First-principles data

At the G0W0 from r²SCAN (with r²SCAN's spin-orbit coupling added) level, KTlS [Pnma] shows a smallest direct bandgap in single-shot GW (G₀W₀) with spin–orbit effects of 2.92 eV and a smallest vertical gap minus band gap by single-shot GW including spin-orbit effects of 0.05 eV.
At the HSE06 hybrid DFT level, Hf₂CaO₅ [P2₁2₁2₁, orthorhombic] (spin-unpolarized) shows a theoretical direct band gap of 5.56 eV and a calculated density of 8.77 g/cm³.
At the optB88-vdW level, ordered Ga₂SiAsTe₀.₅Se₁.₅ [P3m1, trigonal] shows a theoretical band gap of 0.5 eV.
At the r²SCAN, for one domain at 0 K level, Al₂Ba₄NaB₈O₁₈Cl₃ [P4₂nm, tetragonal] shows an abs(d_33) of 2.6 pC/N.
At the r2SCAN meta-GGA level, Al₄Be₁₇Co₃ [P4̄3m, cubic] (spin-orbit: if heavy) shows a lowest principal value of ρ_e-ph at 300 K from r2SCAN with any correction for spin-orbit interaction of 32.59 μΩ·cm, a r2SCAN electrical resistivity anisotropy ratio (max/min, including any SOC correction) of 1.00, a r2SCAN Ziman electron-phonon resistivity at 77 K, SOC-corrected where applicable of 1.61 μΩ·cm, a relative temperature coefficient of the electron-phonon resistivity, d(ln ρ)/dT, at 300 K of 0.504 % per K, a Drude relaxation time at 300 K (r2SCAN, with any spin-orbit correction) of 12.7 fs and an unscreened plasma frequency (r2SCAN, spin-orbit corrected where applicable) of 3.43 eV.
According to r2SCAN meta-GGA, ScAuBaTe₃ [Cmcm, orthorhombic] has a calculated density of 6.87 g/cm³, a formation energy ΔE_cp relative to the most competing phases of 29 meV/atom and an E_coh per atom of 4.02 eV per atom.
At the r2SCAN meta-GGA level, Cu7Zn2Al [Cmmm] (spin-orbit: if heavy) shows a lowest principal value of ρ_e-ph at 300 K from r2SCAN with any correction for spin-orbit interaction of 3.86 μΩ·cm, a r2SCAN electrical resistivity anisotropy ratio (max/min, including any SOC correction) of 1.09, a r2SCAN Ziman electron-phonon resistivity at 77 K, SOC-corrected where applicable of 0.67 μΩ·cm, a (1/ρ)(dρ/dT) of the phonon-limited resistivity at 300 K in r2SCAN with any SOC correction of 0.360 % per K, a Drude relaxation time at 300 K (r2SCAN, with any spin-orbit correction) of 16.0 fs and an unscreened plasma frequency (r2SCAN, spin-orbit corrected where applicable) of 8.68 eV.
At the r2SCAN meta-GGA level, BaLa2Mn3Sn3 [P4/nmm] shows a theoretical band gap of 0.0 eV.
At the r²SCAN+U level, CuO [P4₂/m, tetragonal] (temperature: 300) shows a four-phonon scattering fraction for heat-carrying modes at 300 K from the Boltzmann transport equation with r2SCAN+U of 3.9 %, a MFP above which phonons contribute half of κ_L at 300 K from the Boltzmann transport equation with r²SCAN+U of 106.3 nm and an enhancement of lattice thermal conductivity by isotopic purification at 300 K (r2SCAN+U) of 2.4 %.
According to r²SCAN+U, perovskite VCdO₃ has a calculated density of 6.58 g/cm³ and a formation energy ΔE_cp relative to the most competing phases of 45 meV/atom.
At the r2SCAN meta-GGA level, LiB₃O₅ [P2₁, monoclinic] shows a K_0 of 172 GPa.
According to r²SCAN+rVV10, KB₃S₅ [P1, triclinic] has a G of 15 GPa and an elastic modulus of 38 GPa.